r2SCAN meta-GGA gives La3InSn3 intermetallic (space group C2/m, #12) a shear modulus of 28.1 GPa, a Young's modulus of 72.5 GPa, a Poisson ratio of 0.29, a density of 6.84 g/cm³, a hydrostatic bulk modulus of 56.9 GPa and a universal anisotropy index of 1.5.